First-principles data

RPBE//r2SCAN+rVV10 run on F-covered 4H-SiC(11-20) (bare starting surface, 14.9 F nm⁻²), removal of one surface atom as SiF4(g), 1.07 nm² slab cell (remark: not checked against measurements; a rebuilt layer, which a real surface needn't reach; an upper bound) finished: energy required for removal at the least strongly held site found, any ligands being taken from the surface = 0.01 eV